formula & symmetry & system & method & theoretical smallest direct gap [eV] & observed \\
\hline
monoclinic HfTi$_{3}$O$_{8}$ & C2/m, no. 12 & +0.75% uniaxial strain parallel to [001] & HSE06 & 3.454 & - \\
tetragonal BaCaSn$_{2}$O$_{6}$ & P4/mmm, no. 123 & - & HSE06@PBE & 3.733 & - \\
monoclinic Zn$_{5}$Ge$_{3}$O$_{8}$ & Cm, no. 8 & - & LDA & 0.560 & - \\
cubic Na$_{2}$MoO$_{4}$ & Fd$\bar{3}$m, no. 227 & +0.75% biaxial strain parallel to (111) & PBE & 4.338 & unstrained Na2MoO4 (Fd-3m): optical gap 4.57 eV (absorption edge from [F(R)hv]^2 plot, UV-Vis diffuse reflectance) \\
TiSn2S3Se3 & - & sheet & HSE06 & 1.351 & - \\
tetragonal HfZr$_{2}$TiS$_{8}$ & P$\bar{4}$m2, no. 115 & - & r²SCAN & 0.605 & - \\
Cd3ZnSe4 & P-43m & - & B3LYP & 1.808 & - \\
marcasite FeS2 & Pnnm & - & GW (G₀W₀@PBE) & 1.074 & - \\
orthorhombic Sr$_{3}$SnTi$_{2}$O$_{9}$ & Cmmm, no. 65 & +1.6% biaxial strain parallel to (001) & PBEsol & 2.545 & - \\
orthorhombic CdZnTe$_{2}$ & Pmn2$_{1}$, no. 31 & -1% biaxial strain parallel to (001) & PBEsol & 0.741 & - \\
CsCl-type RbCl & - & +2% biaxial strain parallel to (111) & GW (G₀W₀@PBE) & 7.530 & unstrained RbCl (Fm-3m): band gap 8.29 eV \\
cubic PbTiO$_{3}$ & - & 2.5 GPa & HSE06 & 2.685 & - \\